According to PBEsol, a neutral vacancy on the zirconium sublattice in Bi2VZr3Hf3 (P31m, trigonal) (periodic cell with 27 atoms) (remark: doubtful: the average over energy may be far from the value at the Fermi level itself, and can even change the other way) has a density of states within about 0.4 eV of the Fermi level of 0.858 states/eV per atom.

According to PBE0, GaIn2B7N10 (P1, triclinic) has a theoretical band gap of 4.4 eV.

At the r²SCAN level, TaZr5Ge4 (P4/m, tetragonal) shows a volume of 19 Å³ per atom.

According to PBEsol, a WGaInO6(1 0 0) slab (P-421m, tetragonal) (film thickness 9.4 Å) has an electron affinity of 5.8 eV.